With HSE03, we obtain for MgZnHfSnO$_6$ [#146] (remark: doubtful: it includes the strain energy of another functional's geometry) an energy of mixing from Zn2HfSnO6 and Mg2HfSnO6 in the R3 structure of -0.506 meV/atom.